DFT results

compound, space group, case, functional, me* [m₀], experiment
orthorhombic In₂Se₃, #36, carriers: both, "HSE06 with spin-orbit coupling where it matters, over all directions", 0.26, In2Se3 (phase not stated): electron mass = 0.24 m_e